Computed values

formula, symmetry, case, experiment, functional, remark, result
trigonal MoTiC2, P-3m1, -, -, SevenNet-0 (machine-learned potential), -, volume 10.6 Å³ per atom
SbTe4, P4/mcc, on the lattice of NbTe4, -, TPSS, doubtful, density of states within about 0.2 eV of the Fermi level 0.729 states/eV per atom
tetragonal Pb2F2ClBr, P4mm, "+3% uniaxial strain along [100], other dimensions held", -, PBE, -, lowest optical phonon at the zone centre (negative if imaginary) -33.35 cm⁻¹; mean electronic relative permittivity 4.701; long-wavelength refractive index (mean over directions) 2.168
trigonal GaAlBN3, P3m1, -, -, r²SCAN, -, energy of formation -0.86 eV per atom
tetragonal Pb2FeNbO6, P4/mmm, -1.6% biaxial strain in the (001) plane, -, PBEsol, -, net moment 0.35 μB per atom
MgSr2TeO6, Fm-3m, on the lattice of MgBa2TeO6, -, r²SCAN, -, mean electron mass 0.36 electron masses
alpha-quartz silicon dioxide, -, "+2% uniaxial strain along [0001], other dimensions held", "unstrained SiO2 (quartz, P3121): static permittivity = 4.5 (at 1.8 GHz)", PBEsol, -, static permittivity 4.6
trigonal LaYGa2O6, P-3m1, -, -, PBE, -, elastic constant C33 216.3 GPa; elastic constant C44 91.05 GPa; Poisson's ratio (Hill average) 0.329; longitudinal speed of sound in a polycrystal 6.261 km/s; transverse speed of sound in a polycrystal 3.163 km/s; elastic Debye temperature 442.4 K